Compound & System & Functional & Remark & Result \\
\hline
gas-phase ligand exchange AlH(CH3)2 + Si(CH3)3(N(CH3)2) → AlH(N(CH3)2)(CH3) + Si(CH3)4 & - & PBE0-D3(BJ)//ωB97X-D3(BJ) & not checked against measurements & enthalpy change of the reaction at 298 K -44.2 kJ mol⁻¹ \\
protonolysis reaction InCl$_3$(g) + H$_2$O$_2$(g) → In(OOH)Cl$_2$(g) + HCl(g) & - & r²SCAN-D4//ωB97X-D3(BJ) & - & enthalpy change of the reaction at 298 K 73.6 kJ mol⁻¹ \\
the gas-phase protolysis RhH2F4 + H2 → RhH3F3 + HF & - & PBE0-D3(BJ)//ωB97X-D3(BJ) & the same calculation in ωB97M-V missed its lab check on transition metals' reaction enthalpies; a species has a lower, rearranged form; a species is a high-lying quartet, not what would really form & enthalpy change of the reaction at 298 K -144.7 kJ mol⁻¹ \\
protonolysis reaction Hf(CH$_3$O)$_4$(g) + CH$_3$CH$_2$OH(g) → Hf(CH$_3$CH$_2$O)(CH$_3$O)$_3$(g) + CH$_3$OH(g) & - & PW6B95-D3(BJ)//ωB97X-D3(BJ) & the same calculation in ωB97M-V missed its lab check on transition metals' reaction enthalpies & enthalpy change of the reaction at 298 K -0.2 kJ mol⁻¹ \\
the gas-phase protolysis Sc(CH3O)2Cl + CH3OH → Sc(CH3O)3 + HCl & - & CCSD(T)//ωB97X-D3(BJ) & the same calculation in ωB97M-V missed its lab check on transition metals' reaction enthalpies & enthalpy change of the reaction at 298 K 41.5 kJ mol⁻¹ \\
the gas-phase protolysis Hf(OH)2Cl2 + H2O → Hf(OH)3Cl + HCl & - & CCSD(T)//ωB97X-D3(BJ) & the same calculation in ωB97M-V missed its lab check on transition metals' reaction enthalpies & enthalpy change of the reaction at 298 K 28.0 kJ mol⁻¹ \\
homogeneous gas reaction in which Hf(CH$_3$O)$_2$(CH$_3$)$_2$ and Al(CH$_3$)$_3$ swap ligands to yield Hf(CH$_3$O)(CH$_3$)$_3$ and Al(CH$_3$O)(CH$_3$)$_2$ & - & CCSD(T)//ωB97X-D3(BJ) & not checked against measurements & enthalpy change of the reaction at 298 K 51.2 kJ mol⁻¹ \\
gas-phase ligand exchange Sc(Me-amd)Cp2 + BH3 → ScHCp2 + BH2N(C(CH3)(NCH3))(CH3) & Me-amd: N,N'-dimethylacetamidinate & ωB97M-V//ωB97X-D3(BJ) & not checked against measurements & enthalpy change of the reaction at 298 K 55.7 kJ mol⁻¹; Gibbs free energy of reaction at 100 °C and 1 bar 46.5 kJ mol⁻¹; Gibbs free energy of reaction at 200 °C and 1 bar 43.6 kJ mol⁻¹; Gibbs free energy of reaction at 300 °C and 1 bar 40.7 kJ mol⁻¹; Gibbs free energy of reaction at 400 °C and 1 bar 37.7 kJ mol⁻¹ \\
the gas-phase ligand exchange NbCl5 + Ga(CH3)3 → Nb(CH3)Cl4 + Ga(CH3)2Cl & - & ωB97M-V//ωB97X-D3(BJ) & not checked against measurements & enthalpy change of the reaction at 298 K -37.1 kJ mol⁻¹; Gibbs free energy of reaction at 100 °C and 1 bar -42.8 kJ mol⁻¹; Gibbs free energy of reaction at 200 °C and 1 bar -44.5 kJ mol⁻¹; Gibbs free energy of reaction at 300 °C and 1 bar -46.2 kJ mol⁻¹; Gibbs free energy of reaction at 400 °C and 1 bar -48.0 kJ mol⁻¹ \\
the gas-phase reaction Mo(N(CH3)2)4 + cyclo[NHSiH2NHSiH2] → Mo(NHSiH2NHSiH2N(CH3)2)(N(CH3)2)3 & second reactant: a molecular model of a silazane ring of two Si; surface modeled: silicon nitride & PBE0-D3(BJ)//ωB97X-D3(BJ) & not checked against measurements; a structure keeps a stray imaginary mode & enthalpy change of the reaction at 298 K -100.0 kJ mol⁻¹ \\
gas-phase reaction cyclo[CH2CH2CHCHCHCHCHCH] → cyclo[CCHCH2CHCHCHCHCH] + H2 & - & ωB97M(2)//PBE0-D3(BJ) & not checked against measurements; a species has a lower, rearranged form & reaction enthalpy Δ$_r$H at T = 298 K 121.7 kJ mol⁻¹ \\
gas-phase ligand exchange Sc(acac)3 + AlH3 → ScH(acac)2 + AlH2(acac) & acac: acetylacetonate & PBE0-D3(BJ)//ωB97X-D3(BJ) & not checked against measurements & enthalpy change of the reaction at 298 K -10.9 kJ mol⁻¹ \\
the gas-phase abstraction Rh(EtCp)(cod) + CH3 → Rh(cyclo[C(CHCH3)CHCHCHCH])(cod) + CH4 & cod: 1,5-cyclooctadiene & ωB97M-V//ωB97X-D3(BJ) & this method missed its lab check on transition metals' reaction enthalpies & enthalpy change of the reaction at 298 K -66.3 kJ mol⁻¹; Gibbs free energy of reaction at 100 °C and 1 bar -67.5 kJ mol⁻¹; Gibbs free energy of reaction at 200 °C and 1 bar -67.4 kJ mol⁻¹; Gibbs free energy of reaction at 300 °C and 1 bar -67.3 kJ mol⁻¹; Gibbs free energy of reaction at 400 °C and 1 bar -67.1 kJ mol⁻¹ \\
gas-phase ligand exchange Hf(N(CH3)2)3Cp + SiH2Cl2 → Hf(N(CH3)2)2CpCl + SiH2ClN(CH3)2 & - & PW6B95-D3(BJ)//ωB97X-D3(BJ) & not checked against measurements & enthalpy change of the reaction at 298 K -95.1 kJ mol⁻¹ \\
the gas-phase ligand exchange NiCl2 + SiH(CH3)3 → NiHCl + SiCl(CH3)3 & - & CCSD(T)//ωB97X-D3(BJ) & not checked against measurements; a large T1 diagnostic & enthalpy change of the reaction at 298 K 35.7 kJ mol⁻¹ \\
InCl$_3$ + CH$_3$CH(CH$_3$)OH → In(CH$_3$CH(CH$_3$)O)Cl$_2$ + HCl (protonolysis, gas phase) & - & r²SCAN-D4//ωB97X-D3(BJ) & - & enthalpy change of the reaction at 298 K 69.6 kJ mol⁻¹ \\
gas-phase ligand exchange Cu(acac)2 + SiH(CH3)3 → CuH(acac) + Si(CH3)3(OC(CH3)(CHC(CH3)(O))) & acac: acetylacetonate & PBE0-D3(BJ)//ωB97X-D3(BJ) & not checked against measurements & enthalpy change of the reaction at 298 K 99.6 kJ mol⁻¹ \\
vapor-phase oxidative addition (OA) step Rh(CH$_2$CHCH$_2$)(CO) + N$_2$H$_4$ → Rh(CH$_2$CHCH$_2$)(NH$_2$)$_2$(CO) & - & PW6B95-D3(BJ)//ωB97X-D3(BJ) & the same calculation in ωB97M-V missed its lab check on transition metals' reaction enthalpies; a species has a lower, rearranged form & enthalpy change of the reaction at 298 K -96.3 kJ mol⁻¹ \\
homogeneous gas reaction in which TaHBr$_4$ and AlH$_3$ swap ligands to yield TaH$_2$Br$_3$ and AlH$_2$Br & - & PBE0-D3(BJ)//ωB97X-D3(BJ) & not checked against measurements & enthalpy change of the reaction at 298 K -17.8 kJ mol⁻¹ \\
the gas-phase ligand exchange TaH2Cl3 + SiH4 → TaH3Cl2 + SiH3Cl & - & PBE0-D3(BJ)//ωB97X-D3(BJ) & not checked against measurements & enthalpy change of the reaction at 298 K 65.0 kJ mol⁻¹ \\
gas-phase reaction Hf(MeCp)2(CH3)2 + SiF(OH)(OSiH3)2 → Hf(OSiF(OSiH3)2)(MeCp)(CH3)2 + MeCpH & second reactant: a molecular model of a silanol beside a fluoride; surface modeled: silica; MeCpH: 1-methylcyclopentadiene & ωB97M-V//ωB97X-D3(BJ) & not checked against measurements & enthalpy change of the reaction at 298 K -16.0 kJ mol⁻¹; Gibbs free energy of reaction at 100 °C and 1 bar -22.5 kJ mol⁻¹; Gibbs free energy of reaction at 200 °C and 1 bar -23.0 kJ mol⁻¹; Gibbs free energy of reaction at 300 °C and 1 bar -23.2 kJ mol⁻¹; Gibbs free energy of reaction at 400 °C and 1 bar -23.2 kJ mol⁻¹ \\
protonolysis reaction RuOF₄(g) + HBr(g) → RuOBrF₃(g) + HF(g) & - & PBE0-D3(BJ)//ωB97X-D3(BJ) & the same calculation in ωB97M-V missed its lab check on transition metals' reaction enthalpies & enthalpy change of the reaction at 298 K -61.9 kJ mol⁻¹ \\
TaBr$_5$ + CH$_3$CH(CH$_3$)OH → Ta(CH$_3$CH(CH$_3$)O)Br$_4$ + HBr (protonolysis, gas phase) & - & PW6B95-D3(BJ)//ωB97X-D3(BJ) & the same calculation in ωB97M-V missed its lab check on transition metals' reaction enthalpies & enthalpy change of the reaction at 298 K -42.3 kJ mol⁻¹ \\
protonolysis reaction SiBr(OH)$_3$(g) + H$_2$O(g) → Si(OH)$_4$(g) + HBr(g) & - & r²SCAN-D4//ωB97X-D3(BJ) & - & enthalpy change of the reaction at 298 K -22.0 kJ mol⁻¹ \\
protonolysis reaction Rh(OH)$_2$Cl(g) + H$_2$O(g) → Rh(OH)$_3$(g) + HCl(g) & - & PBE0-D3(BJ)//ωB97X-D3(BJ) & the same calculation in ωB97M-V missed its lab check on transition metals' reaction enthalpies & enthalpy change of the reaction at 298 K 60.6 kJ mol⁻¹ \\
the gas-phase ligand exchange SnCl2 + GeH4 → SnHCl + GeH3Cl & - & ωB97M-V//ωB97X-D3(BJ) & not checked against measurements & enthalpy change of the reaction at 298 K 81.1 kJ mol⁻¹; Gibbs free energy of reaction at 100 °C and 1 bar 75.2 kJ mol⁻¹; Gibbs free energy of reaction at 200 °C and 1 bar 73.5 kJ mol⁻¹; Gibbs free energy of reaction at 300 °C and 1 bar 71.8 kJ mol⁻¹; Gibbs free energy of reaction at 400 °C and 1 bar 69.9 kJ mol⁻¹ \\
the gas-phase protolysis MoOCl4 + CH3SH → MoO(CH3S)Cl3 + HCl & - & PW6B95-D3(BJ)//ωB97X-D3(BJ) & the same calculation in ωB97M-V missed its lab check on transition metals' reaction enthalpies & enthalpy change of the reaction at 298 K -11.4 kJ mol⁻¹ \\
insertion channel of the gas-phase SiF$_2$ + SiH(CH$_3$)$_3$ reaction leading to CH$_3$Si(CH$_3$)$_2$SiHF$_2$ & - & PW6B95-D3(BJ)//ωB97X-D3(BJ) & - & enthalpy change of the reaction at 298 K -120.5 kJ mol⁻¹ \\
protonolysis reaction SiBr(NH$_2$)$_3$(g) + NH$_3$(g) → Si(NH$_2$)$_4$(g) + HBr(g) & - & CCSD(T)//ωB97X-D3(BJ) & - & enthalpy change of the reaction at 298 K 32.8 kJ mol⁻¹ \\
gas-phase addition of HCOOH to MoOCl$_4$ to form Mo(HCOO)(OH)Cl$_4$ & - & CCSD(T)//ωB97X-D3(BJ) & not checked against measurements; a species has a lower, rearranged form & enthalpy change of the reaction at 298 K 96.7 kJ mol⁻¹ \\
gas-phase reaction RhF3 → RhF2 + F & - & CCSD(T)//PBE0-D3(BJ) & not checked against measurements; the program warned about an electronic state & reaction enthalpy Δ$_r$H at T = 298 K 238.8 kJ mol⁻¹ \\
gas-phase reaction Ir(Me-amd)(CO)$_2$ + N$_2$H$_4$ → Ir(Me-amd)(NH$_2$)$_2$(CO)$_2$ & Me-amd: N,N'-dimethylacetamidinate & ωB97M-V//ωB97X-D3(BJ) & this method missed its lab check on transition metals' reaction enthalpies & enthalpy change of the reaction at 298 K -52.5 kJ mol⁻¹; Gibbs free energy of reaction at 100 °C and 1 bar 11.9 kJ mol⁻¹; Gibbs free energy of reaction at 200 °C and 1 bar 28.3 kJ mol⁻¹; Gibbs free energy of reaction at 300 °C and 1 bar 44.1 kJ mol⁻¹; Gibbs free energy of reaction at 400 °C and 1 bar 59.6 kJ mol⁻¹ \\